Calculations on an iodine substitutional on tellurium (I$_\text{Te}$) in Tl$_2$ThTe$_3$ in C2/m with the study of a defect (r²SCAN, against HSE06's band edges, with one trapped carrier's self-interaction removed) yield a ΔE$_f$ of the defect at midgap under optimal growth conditions for its formation of 0.28 eV.

Calculations on V6Fe7 in R-3m with r2SCAN meta-GGA yield a cell volume per atom of 12.3 Å^3/atom.

With r2SCAN meta-GGA, we obtain for Sr$_2$Ga$_3$Ge in Fmmm a magnetization M of 0.00 μB per atom.

With r2SCAN meta-GGA, we obtain for the (105) surface of Y3BiTe2 in Immm a specific surface energy of 0.56 J m-2.

Calculations on Ni$_{21}$Sn$_2$P$_6$ in Fm-3m with r2SCAN meta-GGA yield a ΔH$_f$ of -0.40 eV per atom.

Calculations on the (013) ErFeRu surface in Imma with r²SCAN+rVV10 yield an E$_{vac}$ − E$_F$ of 3.68 eV.

Calculations on ZnNiSi$_2$O$_6$ in C2/c with r²SCAN+rVV10 yield a ρ$_{calc}$ of 4.35 g/cm3, a formation energy ΔE$_{cp}$ relative to the most competing phases of 10 meV/atom and a cohesive energy of 5.72 eV per atom.

Calculations on a neutral vacant oxygen site (Vac$_\text{O}$) in O3-NaScO$_2$ in R-3m with HSE06 hybrid DFT yield a change in total cell magnetization due to one vacancy of 0.00 μB.

With r2SCAN meta-GGA, we obtain for NdTh$_2$N$_3$ in Fddd a bulk elastic modulus of 170 GPa.

With r2SCAN meta-GGA, we obtain for TiPt$_7$ in Fm-3m a G of 78 GPa and an elastic modulus (E) of 212 GPa.

With r²SCAN+rVV10, we obtain for the (010) Sr$_2$MgWO$_6$ surface in P2$_1$/c (remark: about 1.0 eV less on a face of like energy) an ionisation potential from a semi-local functional of 6.64 eV and an electron affinity χ from a semilocal functional of 3.18 eV.

Calculations on PbDy2Te4 in Pnma with r²SCAN+rVV10 yield a ΔH$_f$ of -1.30 eV per atom.